DFT results

Formula & Space group & System & Functional & Remark & Result \\
\hline
RuNi$_{2}$Pt$_{2}$Pd & #119 & - & hybrid DFT (HSE06) & - & density of states within about 0.4 eV of the Fermi level 0.545 states/eV per atom \\
Y$_{2}$Si$_{2}$O$_{7}$ & #227 & -1% uniaxial strain along [110] & SCAN & doubtful & mean electron effective mass 1.31 m_e \\